Calculated properties

PBEsol on HSE06 geometries run on amorphous ZrO2 film on amorphous SiO2, interstitial H (charge +1; 0.9 Å into the amorphous ZrO2 from the interface; nearest its centre are H at 0.0 Å, O at 1.0 Å and O at 2.5 Å) in a stack (remark: atoms' shifts narrowly missed their lab check; one small model of the interface; includes a wider rearrangement of the stack) finished: defect-induced initial-state ΔE_B(Zr 3d) for one atom at a distance of 3.7 Å from the defect center = 0.16 eV